Task: estimate the r2SCAN result for the Y-Ti-Co compound Y<sub>4</sub>TiCo<sub>5</sub> in No. 123.
Answer: real part of the dielectric function at 633 nm 7.1 and dielectric loss factor ε″ at 633 nm wavelength 21

Task: estimate the r2SCAN result for the Ca-Cu-Ga compound Ca<sub>2</sub>CuGa<sub>2</sub> in No. 12.
Answer: electric field gradient (EFG) V<sub>zz</sub> at copper nuclei 2.74 ×10²¹ V/m², EFG asymmetry parameter η at the Cu site 0.51, absolute value of eQV_zz/h at the copper nucleus 14.6 MHz and highest zero-field quadrupole resonance frequency of the Cu nuclei 7.59 MHz

Q: What does r2SCAN give for the zirconium gallium silicide Zr<sub>5</sub>Ga<sub>2</sub>Si in No. 140?
A: The Ga atomic magnetic moment μ(Ga) is -0.03 Bohr magnetons and the Si atomic magnetic moment μ(Si) is -0.07 Bohr magnetons.

Q: What does r2SCAN give for the Sr-Cu-Au-Sn compound Sr<sub>2</sub>CuAu<sub>4</sub>Sn<sub>3</sub> in No. 115?
A: The nearest-neighbour Au–Sn distance is 2.68 Å, the nearest-neighbour Cu–Au distance is 2.68 Å and the nearest-neighbour Sr–Sn distance is 3.56 Å.

Q: What does r²SCAN+U shifted to the HSE06 gap give for the barium nickel tantalum oxide Ba<sub>3</sub>NiTa<sub>2</sub>O<sub>9</sub> in No. 164?
A: The long-wavelength index of refraction is 2.08, the electronic dielectric constant is 4.35, the n at 589 nm is 2.13, the Δn(λ → ∞) is 0.014, the double refraction for 589 nm light is 0.015 and the Abbe coefficient is 35.

Task: estimate the r2SCAN result for ordered Cd<sub>0.5</sub>Zn<sub>0.5</sub>O in No. 7.
Answer: electron effective mass for density of states calculations 0.15 m0, effective density of states in the conduction band at room temperature 1.5e+18 per cm³, gap to the next-higher conduction band 4.51 eV, hole mass 1.5 m0, m<sub>dh</sub>* 4.6 m0 and effective DOS N<sub>v</sub> (T = 300 K) 2.5e+20 per cm³

Q: What does r²SCAN+U give for the gallium chromium vanadium oxide GaCr<sub>2</sub>VO<sub>6</sub> in No. 146?
A: The net spin moment is 0.0 μB/atom.

Q: What does r²SCAN+rVV10 give for the thallium uranium tin sulfide Tl<sub>3</sub>USn<sub>2</sub>S<sub>6</sub> in No. 12?
A: The b-axis hole effective mass is 0.78 m0, the hole effective mass along a direction 14° from [10−1] is 0.86 m0 and the hole effective mass along a direction 11° from [101] is 3.5 m0.

Q: What does r²SCAN+rVV10 give for Co2Ta4Se13 in C2/m?
A: The avg. Bader charge (Co) is 0.24 e, the avg. Bader charge (Ta) is 1.74 e and the avg. Bader charge (Se) is -0.57 e.

Task: estimate the r²SCAN+rVV10 result for the thallium chromium plutonium selenide Tl<sub>3</sub>Cr<sub>2</sub>PuSe<sub>6</sub> in No. 12.
Answer: ω<sub>p</sub> 0.68 eV, root-mean-square Fermi velocity 2.62 ×10⁵ m/s, resistivity–mean free path product (ρλ) 294 ×10⁻¹⁶ Ω m², ħω_p,min 0.60 eV, highest plasma frequency ω<sub>p</sub> in any direction 0.76 eV and electrical resistivity times electron mean free path (ρ·λ) for transport along the best axis 263 ×10⁻¹⁶ Ω m²

Task: estimate the r2SCAN result for the Ru-Ir compound Ru<sub>2</sub>Ir in No. 8.
Answer: real part of the dielectric function at 633 nm 5.4 and dielectric loss factor ε″ at 633 nm wavelength 47

Q: What does r²SCAN+rVV10 give for Bi2 S1 Se2 in No. 71?
A: The DOS-weighted average of E − E<sub>VBM</sub> over occupied S 3p states is -2.08 eV.

Q: What does r²SCAN+rVV10 give for the potassium cerium bismuth selenide K<sub>4</sub>Ce<sub>3</sub>BiSe<sub>8</sub> in No. 166?
A: The electron occupation of the 3p subshell per potassium atom is 6.0, the DOS-weighted average of E − E<sub>VBM</sub> over occupied K 3p states is -14.40 eV, the electron occupation of the 5d subshell per cerium atom is 1.7, the electron occupation of the 4f subshell per cerium atom is 1.2, the DOS-weighted average of E − E<sub>VBM</sub> over occupied Ce 4f states is -0.25 eV and the electron occupation of the 6s subshell per bismuth atom is 2.0.

Task: estimate the r2SCAN result for Sr2Mg2Pt in C2/c.
Answer: N_4d(E<sub>F</sub>) of Sr in states/(eV·Sr atom) 0.80 and N_5d(E<sub>F</sub>) of Pt in states/(eV·Pt atom) 0.16

Q: What does r²SCAN+rVV10 give for Sr5SnS6 in C2/m?
A: The volume is 27 Å3/atom.

Q: What does r2SCAN give for Hf2CuAl3 in P63/mmc?
A: The real part of the dielectric function at 633 nm is 3.1 and the dielectric loss factor ε″ at 633 nm wavelength is 23.

Q: What does r2SCAN give for Cu2 In3 Ni1 Sc2 Zr1 in No. 38?
A: The absorption cross section per unit volume of a small sphere in water from 400 to 700 nm is 15 μm²/μm³ and the absorption cross section per unit volume of a small sphere in water from 700 to 1350 nm is 4.1 μm²/μm³.

Q: What does r2SCAN give for the yttrium aluminum germanide YAlGe in No. 139?
A: The ħω_p (intraband, unscreened) is 4.29 eV, the lowest volume plasmon energy E<sub>p</sub> is 15.56 eV, the α<sub>s</sub> (opaque sample) is 46 %, the T<sub>lum</sub> (film thickness 10 nm) is 25 %, the width of the photon-energy range with hyperbolic dispersion is 0.00 eV and the absorptive part ε<sub>2</sub> of the interband dielectric function averaged from 800 to 2500 nm is 24.

Task: estimate the r2SCAN result for the strontium silver oxide SrAg<sub>2</sub>O<sub>3</sub> in No. 59 (remark: metallic, and in good metals electrons carry most of the heat).
Answer: K/μ 2.41, compressional wave velocity 3.73 km s⁻¹, v<sub>t</sub> 1.93 km s⁻¹, Debye sound velocity v<sub>D</sub> 2.16 km s⁻¹, Θ<sub>D</sub> 259 K and minimum lattice thermal conductivity κ<sub>min</sub> 0.68 W/(m K)

Task: estimate the r2SCAN result for the Sc-Ti-Rh compound Sc<sub>2</sub>TiRh<sub>3</sub> in No. 123.
Answer: electron occupation of the 3d subshell per scandium atom 1.8, barycentre of the filled part of the Sc 3d band referenced to the Fermi energy -2.77 eV, electron occupation of the 3d subshell per titanium atom 2.7, barycentre of the filled part of the Ti 3d band referenced to the Fermi energy -2.99 eV, electron occupation of the 4d subshell per rhodium atom 8.4 and barycentre of the filled part of the Rh 4d band referenced to the Fermi energy -3.20 eV

Q: What does r2SCAN give for the Ti-Pd-In compound Ti<sub>2</sub>Pd<sub>3</sub>In in No. 164?
A: The absorption cross section per unit volume of a small sphere in water from 400 to 700 nm is 14 μm²/μm³ and the absorption cross section per unit volume of a small sphere in water from 700 to 1350 nm is 6.7 μm²/μm³.

Task: estimate the r2SCAN result for the Sc-Hf-Al compound Sc<sub>2</sub>HfAl<sub>6</sub> in No. 191.
Answer: electron occupation of the 3d subshell per scandium atom 2.1, barycentre of the filled part of the Sc 3d band referenced to the Fermi energy -1.89 eV, electron occupation of the 5d subshell per hafnium atom 3.3, barycentre of the filled part of the Hf 5d band referenced to the Fermi energy -2.52 eV, electron occupation of the 3p subshell per aluminum atom 2.3 and barycentre of the filled part of the Al 3p band referenced to the Fermi energy -3.52 eV

Q: What does r2SCAN give for tennantite (Cu<sub>12</sub>As<sub>4</sub>S<sub>13</sub>)?
A: The average QTAIM atomic volume of Cu is 13.8 Å³, the average QTAIM atomic volume of As is 19.7 Å³ and the average QTAIM atomic volume of S is 21.4 Å³.

Q: What does r²SCAN+rVV10 give for Au2Sb3 in R-3m?
A: The worst-axis resistivity scaling figure of merit ρ<sub>0</sub> × λ is 12.5 ×10⁻¹⁶ Ω m².

Task: estimate the r²SCAN+U result for the potassium strontium plutonium bromide KSr<sub>2</sub>PuBr<sub>8</sub> in No. 10.
Answer: net spin moment 0.4 μB/atom

Q: What does r2SCAN give for the barium gadolinium oxide BaGdO<sub>2</sub> in No. 166?
A: The ΔH<sub>f</sub> is -3.0 eV per atom.

Task: estimate the r2SCAN result for the La-Zn-Sn compound La<sub>4</sub>ZnSn<sub>8</sub> in No. 25.
Answer: theoretical band-gap energy (incl. SOC) 0.00 eV

Q: What does r2SCAN give for Li3Pb in Fm-3m?
A: The N(E<sub>F</sub>) is 0.31 per eV per atom.

Task: estimate the r²SCAN+U result for the rubidium plutonium chloride RbPu<sub>2</sub>Cl<sub>7</sub> in No. 65.
Answer: electric field gradient (EFG) V<sub>zz</sub> at rubidium nuclei -1.83 ×10²¹ V/m², EFG asymmetry parameter η at the Rb site 0.57, absolute value of eQV_zz/h at the rubidium nucleus 5.89 MHz and highest zero-field quadrupole resonance frequency of the Rb nuclei 3.10 MHz

Q: What does r²SCAN+U give for the strontium copper platinum oxide Sr<sub>2</sub>CuPtO<sub>6</sub> in No. 14?
A: The electron occupation of the 3d subshell per copper atom is 9.1, the barycentre of the filled part of the Cu 3d band referenced to the Fermi energy is -3.89 eV, the electron occupation of the 5d subshell per platinum atom is 7.1, the barycentre of the filled part of the Pt 5d band referenced to the Fermi energy is -5.13 eV, the electron occupation of the 2p subshell per oxygen atom is 5.0 and the barycentre of the filled part of the O 2p band referenced to the Fermi energy is -2.65 eV.

Q: What does r2SCAN give for the Mg-Zr-Ir compound MgZr<sub>2</sub>Ir<sub>9</sub> in No. 123?
A: The net spin moment is 0.0 μB/atom.

Task: estimate the r2SCAN result for beta-Mn-type Mo<sub>3</sub>Al<sub>2</sub>C.
Answer: G-modulus 90.5 GPa, modulus of elasticity in tension 240 GPa, Poisson's ratio σ 0.33, ρ 7.30 g/cm^3, bulk modulus 232 GPa and universal anisotropy 0.44
Experiment gives Mo3Al2C (P4132) a bulk modulus of 221 GPa (β-Mn type, polycrystal, 298 K, high-pressure synchrotron XRD).